DFT results

## monoclinic HfO2 (space group P21/c), Zr on Hf's site next to a vacancy of O, charge -1, spin 1/2, on the O site with 4 Hf at a mean 2.20 Å, about C1 symmetry, nucleus: Hf with 7 O at 2.04 to 2.25 Å, 5.74 Å from the atom with the most spin
DFT-HSE06 results
remark: hardly checked against measurements for such a metal; the orbital term is left out, and may be large; the isotropic part lacks core polarization
isotropic ¹⁷⁷Hf hyperfine coupling a: 16.2 MHz
axial ¹⁷⁷Hf hyperfine coupling b (A∥ = a + 2b): -0.36 MHz